Computed values

Calculations on Ti(CH3NCH2)(N(CH3)2) adsorbed on Si-terminated C54-TiSi2(111) with rev-vdW-DF2 yield a smallest bond length between Ti of the adsorbate and Si of the surface of 2.65 angstrom, a shortest bond from adsorbate Ti to surface Ti of 2.71 angstrom, a smallest bond length between C of the adsorbate and Ti of the surface of 2.47 angstrom, a smallest bond length between N of the adsorbate and Si of the surface of 1.83 angstrom, a length of the Ti–C bond in the adsorbed state of 2.16 angstrom and a longest Ti–N bond in the adsorbed species of 2.19 angstrom.